ZrPtPd2 (P4/mmm, #123) was studied in PET-OMAD-S (machine-learned potential), where its lowest optical phonon frequency at Γ (imaginary shown as negative) equals 127.6 cm^-1. KBr2 (C2/m, #12) ((100) in-plane biaxial strain of +4.5%) was studied in PBE0-1/3, where its lowest optical phonon frequency at Γ (imaginary shown as negative) equals 25.90 cm^-1. Within optB88-vdW, TiPtS2Se2 (P3m1, #156) is found to have a lowest optical phonon frequency at Γ (imaginary shown as negative) of 35.76 cm^-1. Within DFT (r2SCAN), Cu2Pb3Se2Te3 (R3m, #160) is found to have a lowest optical phonon frequency at Γ (imaginary shown as negative) of -57.33 cm^-1. Within DFT (PBEsol), LaAuAgGe2 (I-4m2, #119) is found to have a lowest optical phonon frequency at Γ (imaginary shown as negative) of 45.67 cm^-1, a phonon contribution to the basal-plane electrical resistivity at 300 K of 20.14 uOhm cm, a phonon-limited electrical resistivity ρc at 300 K of 17.48 uOhm cm, a dimensionless electron–phonon coupling λel-ph of 0.341 and an electron mean free path at 300 K of 10.44 nm. Within DFT (PBEsol), IrIn2 (C2/m, #12) ((001) in-plane biaxial strain of +1.5%) is found to have a lowest optical phonon frequency at Γ (imaginary shown as negative) of 83.44 cm^-1. Nb4TiMo (P-3m1) was studied in DFT (PBEsol), where its lowest optical phonon frequency at Γ (imaginary shown as negative) equals 98.12 cm^-1, its phonon contribution to the basal-plane electrical resistivity at 300 K equals 29.86 uOhm cm, its phonon-limited electrical resistivity ρc at 300 K equals 32.63 uOhm cm, its dimensionless electron–phonon coupling λel-ph equals 1.113 and its electron mean free path at 300 K equals 2.222 nm. Sc2GaN3 (C2/m, #12) was studied in DFT (PBEsol), where its lowest optical phonon frequency at Γ (imaginary shown as negative) equals 75.23 cm^-1. Within DFT (PBEsol), LaYCN2O2 (P3m1) is found to have a lowest optical phonon frequency at Γ (imaginary shown as negative) of 105.1 cm^-1, an average high-frequency dielectric constant of 4.244, a n_avg (long-wavelength limit, mean over directions) of 2.060 and an optical anisotropy Δn (ne − no) of 0.321. Sc3GeTe2 (Immm, #71) (at the lattice parameters of Sc3SiTe2) was studied in DFT (PBEsol), where its lowest optical phonon frequency at Γ (imaginary shown as negative) equals 66.55 cm^-1. Al2GaB2P5 (Cm, #8) (uniaxial [010] strain of +3%) was studied in hybrid DFT (HSE06), where its lowest optical phonon frequency at Γ (imaginary shown as negative) equals 111.9 cm^-1. MoSi2-type Au2Al ((001) in-plane biaxial strain of +0.5%) was studied in PBEsol+SOC, where its lowest optical phonon frequency at Γ (imaginary shown as negative) equals 93.58 cm^-1. Within DFT (r2SCAN), B5PAs3Sb (R3m, #160) is found to have a lowest optical phonon frequency at Γ (imaginary shown as negative) of 86.52 cm^-1. Within DFT (r2SCAN), Ag2Ru5 (I4/mmm, #139) is found to have a lowest optical phonon frequency at Γ (imaginary shown as negative) of 70.60 cm^-1. LiTiPdGa (F-43m, #216) was studied in PET-OMAD-S+D3(BJ) (machine-learned potential), where its lowest optical phonon frequency at Γ (imaginary shown as negative) equals 196.7 cm^-1. Ga2Al4P5As (P3m1, #156) was studied in GFN1-xTB (tight binding), where its lowest optical phonon frequency at Γ (imaginary shown as negative) equals 44.49 cm^-1. SrCu2O4 (I41/a, #88) was studied in PET-OMat-S (machine-learned potential), where its lowest optical phonon frequency at Γ (imaginary shown as negative) equals 132.2 cm^-1, its Tr(κL)/3 at 300 K equals 11.06 W/mK, its κph(300 K) perpendicular to the c axis equals 10.93 W/mK, its c-axis lattice thermal conductivity at 300 K equals 11.34 W/mK and its mean κ_lat of the monoisotopic crystal at T = 300 K equals 11.13 W/mK. GaAl3As2Bi2 (P3m1) (on the lattice of GaAl3As2Sb2) was studied in DFT (r2SCAN), where its lowest optical phonon frequency at Γ (imaginary shown as negative) equals 30.43 cm^-1. Within MACE-MPA-0 (machine-learned potential), SrMgS2O8 (R-3, #148) ((0001) biaxial strain, ε∥ = +3%, ε⊥ = 0) is found to have a lowest optical phonon frequency at Γ (imaginary shown as negative) of -47.78 cm^-1. Within r2SCAN+D3(BJ), Zr3SeTe5 (P3m1) (-0.8% biaxial strain in the (0001) plane) is found to have a lowest optical phonon frequency at Γ (imaginary shown as negative) of 20.44 cm^-1. Within DFT (r2SCAN), LaAgOS (Cmme, #67) (at the lattice parameters of LaAuOS) is found to have a lowest optical phonon frequency at Γ (imaginary shown as negative) of 20.52 cm^-1. Within HSE03, NiCo2Sn2 (P3m1, #156) is found to have a lowest optical phonon frequency at Γ (imaginary shown as negative) of 81.46 cm^-1. ZrSSe (P21/m, #11) ((100) in-plane biaxial strain of -0.75%) was studied in r2SCAN+D3(BJ), where its lowest optical phonon frequency at Γ (imaginary shown as negative) equals 69.27 cm^-1. MgHfAgZn (F-43m) was studied in DFT (LDA), where its lowest optical phonon frequency at Γ (imaginary shown as negative) equals 121.8 cm^-1. Zn3STe2 (P3m1) was studied in DFT (PBEsol), where its lowest optical phonon frequency at Γ (imaginary shown as negative) equals 37.82 cm^-1, its Tr(κL)/3 at 300 K equals 7.664 W/mK, its κph(300 K) perpendicular to the c axis equals 7.609 W/mK, its c-axis lattice thermal conductivity at 300 K equals 7.774 W/mK and its mean κ_lat of the monoisotopic crystal at T = 300 K equals 7.890 W/mK. WRh7 (Fm-3m, #225) was studied in PET-MAD-S 1.6 (machine-learned potential), where its lowest optical phonon frequency at Γ (imaginary shown as negative) equals 63.86 cm^-1. In2C3N6 (C2/m, #12) (uniaxial [100] strain of -1.5%) was studied in DFT (PBEsol), where its lowest optical phonon frequency at Γ (imaginary shown as negative) equals 88.65 cm^-1. IrPt2Al2 (P-3m1, #164) was studied in PET-OMAD-S (machine-learned potential), where its lowest optical phonon frequency at Γ (imaginary shown as negative) equals 120.2 cm^-1. Within GAM, BaNiSn2 (R-3m) is found to have a lowest optical phonon frequency at Γ (imaginary shown as negative) of 70.24 cm^-1. Within DFT (PBEsol), In3Ga2Al2Sb7 (R3m, #160) is found to have a lowest optical phonon frequency at Γ (imaginary shown as negative) of 22.22 cm^-1, a Tr(κL)/3 at 300 K of 9.509 W/mK, a κph(300 K) perpendicular to the c axis of 10.88 W/mK, a c-axis lattice thermal conductivity at 300 K of 6.773 W/mK and a mean κ_lat of the monoisotopic crystal at T = 300 K of 9.596 W/mK. Within DFT (r2SCAN), ScVO4 (Cmcm, #63) is found to have a lowest optical phonon frequency at Γ (imaginary shown as negative) of 142.0 cm^-1, a Tr(κL)/3 at 300 K of 10.69 W/mK and a mean κ_lat of the monoisotopic crystal at T = 300 K of 10.70 W/mK. Within SevenNet-l3i5 (machine-learned potential), Ti2Ru3Al (P4/mmm, #123) is found to have a lowest optical phonon frequency at Γ (imaginary shown as negative) of 101.6 cm^-1.